Computed values

ordered In<sub>1.5</sub>Ga<sub>0.5</sub>S<sub>3</sub> (space group R3) / GGA-PBEsol / mean electron effective mass: 0.07 electron masses
CaCo<sub>2</sub>O<sub>6</sub> (space group P-31m), +2.25% uniaxial strain along [11-20] / HSE / net magnetic moment: 0.44 μB per atom
Y<sub>2</sub>InSbO<sub>7</sub> (space group Ama2), on the lattice of Y2InBiO7 / r²SCAN / calculated smallest direct gap: 3.235 eV [experiment: unstrained Y2InSbO7 (pyrochlore, Fd-3m): optical gap = 2.62 eV]
CrNi<sub>4</sub> (space group I4/m) / MACE-MPA-0 (machine-learned potential) / formation energy: 0.00 eV per atom
ZnSe (space group P4<sub>2</sub>/mnm) / r²SCAN / density: 5.014 g/cm³ / mean distance to the nearest neighbour: 2.428 Å / lattice constant a: 6.889 Å / lattice constant c: 4.029 Å / shortest distance from Zn to another atom: 2.428 Å [experiment: ZnSe (F-43m): density = 5.263 g/cm³]
Ti<sub>3</sub>MoCu<sub>2</sub> (space group P4/mmm) / PET-OMat-S (machine-learned potential) (remark: without LO-TO splitting) / highest zone-center phonon frequency: 271 cm⁻¹
MgAc<sub>2</sub>O<sub>4</sub> (space group I4/mmm) / LDA / volume: 14.0 Å³ per atom
NbO (space group R-3m), on the lattice of VO / r²SCAN / density of states within about 0.2 eV of the Fermi level: 0.352 states/eV per atom / mean Fermi velocity: 9.276 10⁵ m/s